PdO2 (R-3m), on the lattice of NiO2
functional: HSE06+D3
nearest-neighbor distance averaged over all atoms: 1.944 Å
avg. NN distance at the Pd site (6 neighbors): 1.944 Å

ZnGeO3 (zinc metagermanate) (Amm2, No. 38), uniaxially strained by +2.4% along [010], zero transverse strain
functional: DFT (r2SCAN)
nearest-neighbor distance averaged over all atoms: 1.809 Å
shortest Ge–neighbor distance in the first coordination shell: 1.734 Å
maximum distance from Ge to its first-shell neighbors: 1.814 Å

GaAlN2 (Pmmn, No. 59), biaxially strained by -3% in the (100) plane, cell otherwise fixed
functional: DFT (r2SCAN)
nearest-neighbor distance averaged over all atoms: 1.997 Å
shortest N–neighbor distance in the first coordination shell: 1.992 Å
maximum distance from N to its first-shell neighbors: 2.083 Å

InGa2BP4 (R3m, No. 160), biaxially strained by +1% in the (0001) plane, cell otherwise fixed
functional: DFT (r2SCAN)
nearest-neighbor distance averaged over all atoms: 2.255 Å
shortest B–neighbor distance in the first coordination shell: 1.958 Å
maximum distance from B to its first-shell neighbors: 1.958 Å